Calculated properties

AlPm3 (space group P6_3/mmc, no. 194) by DFT (r2SCAN) (remark: 4f moments left out; the magnetic order is undecided) → magnetic moment 0.07 Bohr magnetons per atom
InZnAsTe (space group R3m, no. 160) by hybrid DFT (HSE06) → calculated minimum direct band gap 0.91 eV, theoretical density 5.52 g/cm^3, decomposition energy (negative if stable) 14 meV atom⁻¹
Ca4Ge2O (space group P2_1/m, no. 11) by DFT (r2SCAN) → theoretical density 3.00 g/cm^3, decomposition energy (negative if stable) 169 meV atom⁻¹, cohesive energy Ec 4.00 eV atom⁻¹, electronic DOS g(EF) 0.05 per eV per atom
Ca2Cu2HfS5 (space group C2/m) by hybrid DFT (HSE06) → calculated minimum direct band gap 1.22 eV, calculated E_gap with SO coupling 0.97 eV